Computed values

TaAlCo6 in P-6m2; MS2; density of states within about 0.2 eV of the Fermi level 0.695 states/eV per atom; spin polarisation near the Fermi level -57.76 %; largest spin moment on one atom 1.279 μB
KBiHf2O6 in I-42m; r2SCAN meta-GGA (remark: doubtful); hole mass (harmonic mean over directions) 2.453 m_e
ordered In0.5Ga0.5N in P-4m2, [110] axis strained uniaxially by +3%; DFT (PBEsol); volume 13.4 Å³ per atom
K3Na3Cu6As4 in Cm, -2.25% biaxial strain in the (001) plane; DFT (PBEsol); longest distance from Na to its first shell of neighbours 3.862 Å; strain normal to the (001) plane 2.963 %